First-principles data

## rhombohedral PdRaBr6 (R-3m)
PET-MAD-S 1.6 (machine-learned potential) results
polycrystalline shear modulus in the Voigt-Reuss-Hill approximation: 10.47 GPa
E_VRH: 26.77 GPa
elastic constant C11: 25.55 GPa
elastic constant C12: 11.31 GPa
elastic constant C13: 16.93 GPa
elastic constant C33: 56.16 GPa

## monoclinic Pt2HfGe3 (Pm)
DFT (PBEsol) results
electronic DOS in a window of about ±0.2 eV centered on the Fermi energy: 0.522 states/eV per atom
polycrystalline shear modulus in the Voigt-Reuss-Hill approximation: 13.10 GPa
E_VRH: 37.75 GPa
Drude plasma energy ħω_p averaged over directions: 3.365 eV
directionally averaged resistivity–mean free path product: 19.31 10⁻¹⁶ Ω m²
Hill-averaged Poisson ratio: 0.441

## MgCd2S2Te (P3m1), at 6 GPa
hybrid DFT (HSE06) results
remark: without LO-TO splitting
maximum zone-center phonon frequency (no LO-TO splitting): 342 cm-1

## HfIr (P4/mmm)
optB88-vdW results
V/N: 17.4 Å³/atom

## tetragonal AlInScY (P4mm)
DFT (PBEsol) results
bulk modulus B: 71 GPa

## InCu5Sn2 (Amm2)
MACE-MPA-0 (machine-learned potential) results
enthalpy of formation: 0.10 eV atom⁻¹

## KLi2F3 (Immm), +1.6% biaxial strain in the (010) plane
hybrid DFT (HSE06) results
lowest zone-centre optic mode frequency (negative when imaginary): 119.1 cm-1

## TaVCrRu (P4mm)
DFT (r2SCAN) results
enthalpy of formation: -0.24 eV atom⁻¹

## LuScS2BrCl (Pmm2)
SevenNet-l3i5+D3(BJ) (machine-learned potential) results
bulk modulus B: 30 GPa

## orthorhombic In3Cu6Nb2Ta (Cmmm)
hybrid DFT (HSE06) results
calculated band gap: 0.00 eV

## Ta (Im-3m)
hybrid DFT (HSE06) results
electronic DOS in a window of about ±0.4 eV centered on the Fermi energy: 1.121 states/eV per atom

## orthorhombic GaRu2Y2 (Immm)
DFT (r2SCAN) results
unit-cell parameter a: 4.149 angstrom
length of lattice vector b: 5.695 angstrom
c lattice constant: 8.457 angstrom
mass per unit volume: 7.474 g/cc
mean nearest-neighbor separation: 2.708 angstrom

## Sn2SiS2Se4 (P3m1)
optB88-vdW results
calculated Eg (direct): 0.484 eV

## monoclinic ordered Hg0.25Zn0.75S (Cm), under 0.5 GPa pressure
hybrid DFT (HSE06) results
V/N: 21.2 Å³/atom

## rhombohedral Li2RbAs (R3m)
DFT (PBEsol) results
V/N: 26.6 Å³/atom

## tetragonal Ga2Fe2La (I4/mmm)
hybrid DFT (HSE06) results
electronic DOS in a window of about ±0.2 eV centered on the Fermi energy: 0.597 states/eV per atom
spin polarisation in the vicinity of the Fermi level: -11.03 %
maximum spin magnetic moment on a single atom: 3.364 μB

## monoclinic Nb3TaP3N (Cm)
DFT (PBEsol) results
calculated band gap: 0.00 eV

## monoclinic BiBaO3 (C2/m)
DFT (r2SCAN) results
calculated Eg (direct): 1.274 eV

## Li2CdSiSeTe3 (Cm)
r²SCAN+rVV10+SOC results
enthalpy of formation: -0.68 eV atom⁻¹

## B19 IrMo (Pmma), biaxial ε∥ = -2%, (001) plane
DFT (LDA) results
electronic DOS in a window of about ±0.2 eV centered on the Fermi energy: 0.686 states/eV per atom
mean magnitude of the group velocity on the Fermi surface: 5.591 10⁵ m/s

## ZrTiTe4Br4 (C2)
MACE-MPA-0+D3(BJ) (machine-learned potential) results
lowest zone-centre optic mode frequency (negative when imaginary): 35.64 cm-1

## AgHg2GaO4 (I-42m)
SevenNet-0 (machine-learned potential) results
elastic constant C44: 15.61 GPa
Hill-averaged Poisson ratio: 0.451

## Zr2NbMo3 (R-3m)
PET-OMAD-S (machine-learned potential) results
V/N: 18.2 Å³/atom

## tetragonal In2Zn2ScLu3 (I4mm)
PET-OMAD-S (machine-learned potential) results
speed of sound (shear waves, polycrystal): 1.801 km s⁻¹
Debye characteristic temperature from elastic data: 215.7 K